First-principles data

Within B2GP-PLYP-D3(BJ)//ωB97X-D3(BJ), the gas-phase dissociative ionization e⁻ + ZnMe2(SMe2) → ZnMe2 + Me2S⁺ + 2 e⁻ (remark: not checked against measurements) is found to have a thermodynamic threshold energy at 0 K of 8.75 eV.
Within RPBE//rev-vdW-DF2, CHCC(ads) → CH(ads) + C2(ads) on NbSi2(10-12) with Si termination (remark: the surface itself rearranges) is found to have an Ea from the adsorbed reactant of 1.39 eV.
Within r2SCAN-D4//ωB97X-D3(BJ), the gas-phase ion-pair formation e⁻ + SiMe2(nPr) → SiMe(nPr)⁺ + CH3⁻ + e⁻ (remark: not checked against measurements) is found to have a thermodynamic threshold energy at 0 K of 10.08 eV.
The reaction [C5H7O2]* + MoO2Cl2 → Cl* + [C5H7O2]MoO2Cl* at a full inhibitor layer of acetylacetone (enol) (bound by Hacac + OH* → C5H7O2* + H2O; 3.0 per nm²) on hydroxylated monoclinic ZrO2(-111), with 4.5 bridging OH per nm² (1.33 nm² cell) was studied in HSE06-D3(BJ)//r2SCAN+rVV10 (remark: not checked against measurements; an unconfirmed saddle), where its ETS relative to the separated reactants equals 0.07 eV and its activation barrier from the adsorbed state equals 0.90 eV.